Computed values

r2SCAN molecular dynamics predicts that one impact of a neutral 50 eV Ar atom on Cl-Si(100)(2×1) with one Si-Cl bond on each dimer atom (incident at 75° from the normal, on a line that passes 0.97 Å from Cl 1.9 Å above the top and 0.70 Å from Cl 1.9 Å above the top, slab at 0 K, depths below the host's highest atom, negative above it) (remark: one trajectory, not a mean) has an instantaneous slab kinetic energy (t = 118.4 fs) of 2.10 eV and an instantaneous slab kinetic energy (t = 159.4 fs) of 2.05 eV.
r2SCAN molecular dynamics gives one impact of a neutral 25 eV Ne atom on bare monoclinic HfO2(-111) (incident along the normal, aimed at a point 0.1 Å from the highest Hf atom, on a line that passes 1.69 Å from O at the top and 0.10 Å from Hf 0.9 Å below the top, slab at 0 K, depths below the host's highest atom, negative above it) (remark: one trajectory, not a mean) an instantaneous slab kinetic energy (t = 27.3 fs) of 7.92 eV, an instantaneous slab kinetic energy (t = 32.5 fs) of 7.28 eV, an instantaneous slab kinetic energy (t = 37.7 fs) of 6.68 eV, an instantaneous slab kinetic energy (t = 80.3 fs) of 3.45 eV and an instantaneous slab kinetic energy (t = 122.3 fs) of 2.82 eV.
r2SCAN molecular dynamics predicts that one impact of a neutral 6.8 eV Xe atom on clean Pt(111) surface (polar angle of incidence 45°, impact parameters of 0.92 Å and 1.05 Å with respect to two first-layer Pt atoms, surface temperature 0 K, depth counted downward from the top host atom) (remark: one trajectory, not a mean) has an instantaneous slab kinetic energy (t = 123.1 fs) of 1.11 eV, an instantaneous slab kinetic energy (t = 140.4 fs) of 2.43 eV, an instantaneous slab kinetic energy (t = 199.7 fs) of 1.52 eV, an instantaneous slab kinetic energy (t = 228.5 fs) of 1.15 eV, an instantaneous slab kinetic energy (t = 257.2 fs) of 1.38 eV and an instantaneous slab kinetic energy (t = 315.1 fs) of 1.58 eV.
r2SCAN molecular dynamics predicts that one impact of a neutral 5 eV H atom on a-SiO2 with 1.4 free OH/nm² (incidence along the surface normal, impact parameter 0.34 Å with respect to O at 0.6 Å depth and 1.46 Å with respect to Si at 1.2 Å depth, surface temperature 0 K, depth counted downward from the top host atom) (remark: one trajectory, not a mean; a learned potential made the glass) has an instantaneous slab kinetic energy (t = 12.4 fs) of 0.79 eV, an instantaneous slab kinetic energy (t = 14.7 fs) of 0.69 eV, an instantaneous slab kinetic energy (t = 17 fs) of 0.56 eV, an instantaneous slab kinetic energy (t = 19.3 fs) of 0.49 eV and an instantaneous slab kinetic energy (t = 60.6 fs) of 0.41 eV.
r2SCAN molecular dynamics gives one impact of a neutral 15 eV He atom on bare W(100) (incident along the normal, on a line that passes 0.55 Å from W at the top and 1.49 Å from W 1.5 Å below the top, slab at 0 K, depths below the host's highest atom, negative above it) (remark: one trajectory, not a mean) an instantaneous slab kinetic energy (t = 14.3 fs) of 0.78 eV, an instantaneous slab kinetic energy (t = 17 fs) of 0.80 eV, an instantaneous slab kinetic energy (t = 22 fs) of 0.79 eV, an instantaneous slab kinetic energy (t = 27 fs) of 0.74 eV, an instantaneous slab kinetic energy (t = 29.5 fs) of 0.71 eV and an instantaneous slab kinetic energy (t = 34.5 fs) of 0.64 eV.